Computed values

- In2O3 (Ia-3) with Se on 3.12% of the In sites (9.5×10²⁰ cm⁻³), periodic array of neutral dopants, site beside 6 O, at the undoped r2SCAN lattice, site symmetry 1, no spin-orbit coupling: LAK on r2SCAN geometries (remark: the same calculation in HSE06 missed its lab check; another form is close in energy, and other methods may prefer it) εF − εv 3.110 eV, absorption-edge blueshift 1.208 eV, m*_opt (electrons) 0.416 m₀, intraband plasma frequency 1.78 eV
- zinc-blende GaP (F-43m), Mg on Ga's site next to O on P's site, charge -1, Cs symmetry, local vibrational mode: the 2nd highest of 3: DFT-r2SCAN fraction of the mode's kinetic energy localized on the defect's O atom 0.89, kinetic energy fraction of the mode localized on the larger contributor of the 2 Ga neighbors at 1.94 Å from the defect O 0.04, squared amplitude of the normalised mass-weighted eigenvector on a Ga atom 1.94 Å from the defect O, smaller of 2 such values 0.04, angle between ⟨110⟩ and the displacement of the defect O atom 1 deg
- gallium zinc oxide (amorphous, 1 Ga per 5 Zn), Zn atom (bonded to 4 O; 2.47 Å from the defect) at an O vacancy holding two H (charge +2; as one H on metal and a hydroxyl; the missing O was bonded to 4 Zn; nearest metals Zn at 1.9 Å, Zn at 2.0 Å, Zn at 2.4 Å, Zn at 2.7 Å and Zn at 3.5 Å): LAK on r2SCAN geometries (remark: such values missed their lab check; a learned potential made the glass) C_Q(⁶⁷Zn) 29.3 MHz
- indium gallium oxide (amorphous, 1 In per 2 Ga), O atom (bonded to 1 In and 2 Ga at 1.83 to 2.18 Å) (the lower in coupling of 2 such), defect-free quenched configuration #8: LAK on r2SCAN geometries (remark: such values missed their lab check; a learned potential made the glass) ¹⁷O quadrupolar coupling constant C_Q 3.88 MHz
- gallium zinc oxide (amorphous, 1 Ga per 1 Zn), O atom (bonded to 1 Ga and 2 Zn; 3.38 Å from the defect) at interstitial H (charge -1; as H on metal; nearest metals Ga at 1.6 Å, Ga at 2.5 Å, Zn at 2.7 Å, Ga at 2.8 Å and Zn at 3.0 Å): DFT-r2SCAN (remark: not checked against measurements; a learned potential made the glass; usually not the lowest form at this charge; includes a lasting rearrangement of the glass; without the cell's charged background, about 0.2 eV higher per unit of positive charge; with the core hole its sign may differ) initial-state O 1s core-level binding energy shift relative to the O average in the defect-free film -0.58 eV, ΔEB(O 1s, initial state) with respect to the same site in the defect-free cell -0.15 eV
- trinickel silicide (Pm-3m, no. 221), vacancy-assisted Bi migration, initial configuration Bi on Ni site plus V(Ni), ground-state pair has Bi shifted to the Si site: PBEsol on r2SCAN geometries (remark: not checked against measurements; the host rearranges differently round the pair and the lone vacancy) solute–vacancy binding enthalpy at 0 K (positive when the pair is bound) 1.75 eV
- the reaction RhCl(CO)2* + B* → Rh(CO)2* + BCl* on Rh(100): r2SCAN+rVV10//rev-vdW-DF2 (remark: the same calculation in rev-vdW-DF2 missed its lab check) activation barrier from reactants adsorbed at infinite separation 0.85 eV
- bulk AlAs (F-43m) in which 1.56% of the aluminum sites are occupied by germanium (impurity density 3.4×10²⁰ cm⁻³), periodic charge-neutral doping, pristine r2SCAN lattice constants, SOC not included: LAK on r2SCAN geometries (remark: not checked against measurements; one dopant per cell can't show mixed charge states) free-carrier-to-dopant ratio n_free/N_dop (carriers in host bands) 0.00
- chlorinated α-Al2O3(0001), with 5.1 terminal Cl and 5.1 bridging OH per nm², N atom (in C9H24HfN3; bonded to 2 C and Hf) of the adsorbed product of the step O-H* + Hf(NEtMe)4 → O-Hf(NEtMe)3* + HNEtMe, adsorbate coverage of 0.73 per nm²: HSE06 ΔSCF on r2SCAN+rVV10 geometries (remark: not checked against measurements; the product may have lower forms) EB(N 1s) − EB(N 1s of N bonded to 2 C and one Hf in gaseous TEMAH) 2.06 eV
- Cl-terminated Si0.5Ge0.5(100)-(2×1) (one Cl per dimer atom), one impact of a neutral 15 eV Ar atom, incident along the normal, aimed at a point 0.1 Å from the middle of the widest gap between the top atoms, on a line that passes 1.85 Å from Ge 1.2 Å below the top and 0.23 Å from Ge 2.5 Å below the top, slab at 0 K, at maximum force on the projectile: RPBE on r2SCAN geometries (remark: not checked against measurements; one trajectory, not a mean) P.E. w.r.t. the resting slab and a non-interacting projectile 11.82 eV
- amorphous oxide with a metal composition of In:Ga:Zn = 2:3:1, Zn atom (bonded to 5 O at 1.86 to 2.22 Å), defect-free quenched configuration #7: r2SCAN with semicore states (remark: such values missed their lab check; a learned potential made the glass) C_Q(⁶⁷Zn) -32.0 MHz
- (101) surface of α-cristobalite SiO2 with a single-silanol density of 4.9 nm⁻², C atom (in a molecule with no bond to the surface; bonded to H, 2 C and Ir; one of 8 alike) of intact adsorbed (1,3-cyclohexadiene)(methylcyclopentadienyl)iridium, adsorbate coverage of 0.61 per nm²: r2SCAN+rVV10 carbon–hydrogen bond length 1.08 Å, d_min(C–C) 1.43 Å, maximum bond distance r_max(C–C) 1.44 Å, carbon–iridium bond length 2.12 Å, height along the surface normal, measured from the adsorbate-free slab's topmost heavy atom 1.0 Å